First-principles data

Calculations on P on Si's site in β-Si3N4 (space group P63/m) (charge +1) with r2SCAN yield a q_Bader(N) averaged over 4 atoms 1.7 Å from the defect center of -2.23 e, a q_Bader(Si) averaged over 2 atoms 2.9 Å from the defect center of 3.08 e, a q_Bader(Si) averaged over 4 atoms 3.0 Å from the defect center of 3.08 e, a q_Bader(Si) averaged over 2 atoms 3.1 Å from the defect center of 3.08 e, a Q_N (Bader, single atom at r = 3.1 Å from the defect centre) of -2.31 e and a Q_N (Bader, single atom at r = 3.3 Å from the defect centre) of -2.31 e.